Simulation summary

Crystal & Case & Theory & Remark & Result \\
\hline
dissociation of adsorbed Ti(CH$_{3}$)Cl$_{3}$ into adsorbed Ti(CH$_{3}$)Cl$_{2}$ and Cl on the Si/Ti-terminated Ti$_{5}$Si$_{3}$(0001) surface & - & optB88-vdW//rev-vdW-DF2 & this method puts whole depositions too far uphill; the program warned about an electronic state & ΔE of reaction with adsorbates at infinite separation -1.83 eV \\
surface reaction CF$_{3}$C(O)$_{2}$CHC(CF$_{3}$)O_ads → CF$_{3}$C(O)$_{2}$CC(CF$_{3}$)O_ads + H_ads on single-crystal Ir(100) & - & rev-vdW-DF2 & not checked against measurements & ΔE of reaction with adsorbates at infinite separation -0.19 eV \\
reaction Ru(dmpd)2* → Ru(dmpd)* + dmpd* on Ru(0001) & dmpd: 2,4-dimethylpentadienyl & rev-vdW-DF2 & this method puts whole depositions too far uphill & ΔE of reaction with adsorbates at infinite separation -3.02 eV \\
HI* dissociation to H* and I* on the Si-terminated CoSi$_{2}$(111) surface & - & r2SCAN+rVV10//rev-vdW-DF2 & not checked against measurements & ΔE of reaction with adsorbates at infinite separation -1.77 eV \\
AlH(CH$_{3}$)$_{2}$(ads) → Al(CH$_{3}$)$_{2}$(ads) + H(ads) on Me-amd-precovered (2.5 nm⁻²) Al/Sc-terminated Al$_{3}$Sc(111) & 2.03 nm² cell, Me-amd: N,N'-dimethylacetamidinate & rev-vdW-DF2 & this method puts whole depositions too far uphill & ΔE of reaction with adsorbates at infinite separation -0.26 eV \\
amorphous SrTiO$_{3}$ network & reaction Sr-O + HF → Sr-F + H-O of one molecule with one Sr-O bond, lowest found in a search over such bonds & r2SCAN+rVV10 & this method missed its lab check on reaction energies; a learned potential made the glass; the search is unsure in glasses with a metal; the attacked bond doesn't fully break & energy of reaction from the separated gas molecule and glass, negative when energetically favored -2.17 eV \\
AlHCl$_{2}$* → AlHCl* + Cl* on D0₂₃-ZrAl$_{3}$(110), Al-terminated & - & rev-vdW-DF2 & this method puts whole depositions too far uphill & ΔE of reaction with adsorbates at infinite separation 0.13 eV \\
diamond(111) with every top-layer C capped by a single H & etch step (*C)3CH + OH(g) → (*C)3C• + H2O(g) (OH• taking H), 0.88 nm² cell & ωB97M-V//r2SCAN+rVV10 with a CCSD(T) cluster correction & not checked against measurements & ΔE (separated reactants → separated products) -0.72 eV; energy of the adsorbed product state with respect to the separated reactants -1.01 eV; product desorption energy 0.29 eV \\
acac elimination, SiCl$_{3}$OC(CH$_{3}$)(CHC(CH$_{3}$)(O))* → acac* + SiCl$_{3}$*, on Sc/Si-terminated ScSi(010) (c < a < b axis convention) & acac: acetylacetonate & r2SCAN+rVV10//rev-vdW-DF2 & not checked against measurements; a lower, chelated state may have been missed & ΔE of reaction with adsorbates at infinite separation -1.53 eV \\
β2 phase of the otherwise clean GaAs(001)-(2×4) surface & reaction AsH3(g) + CH3* → AsH2* + CH4(g) (exchange with a surface group; the molecule's H atom bonds to the surface group's C atom, and the rest of the molecule stays on the surface) at a surface Ga atom at the trench's edge, a neighbouring As bears H, 2.55 nm² cell & rev-vdW-DF2//r2SCAN+rVV10 & not checked against measurements & energy of the separated products relative to the separated reactants -0.43 eV; E(separated products, best site found) − E(separated reactants) -0.94 eV; pre-desorption reaction energy, from separated reactants to adsorbed products -0.60 eV; desorption energy of the gaseous product 0.18 eV \\
reaction AlH(CH3)2* → Al(CH3)2* + H* on Al-terminated RuAl(100) precovered with 2.5 Me-amd per nm² & 1.61 nm² cell, Me-amd: N,N'-dimethylacetamidinate & optB88-vdW//rev-vdW-DF2 & this method puts whole depositions too far uphill & ΔE of reaction with adsorbates at infinite separation 0.59 eV \\
amorphous Nb$_{2}$O$_{5}$ network & reaction Nb-O + HF → Nb-F + H-O of one molecule with one Nb-O bond, at one 3.99 Å bond picked for a low transition state, with the attacked Nb bonded to 6 O, and the leaving O to 2 Nb at angles of 55° and 167° to the bond & rev-vdW-DF2 on r2SCAN+rVV10 geometries & the same calculation in r2SCAN+rVV10 missed its lab check on reaction energies; a learned potential made the glass; other bonds change too; the search is unsure in glasses with a metal; the molecule falls apart with no barrier; the attacked bond doesn't fully break; counted from a lower form of the glass & energy of reaction from the separated gas molecule and glass, negative when energetically favored -1.25 eV \\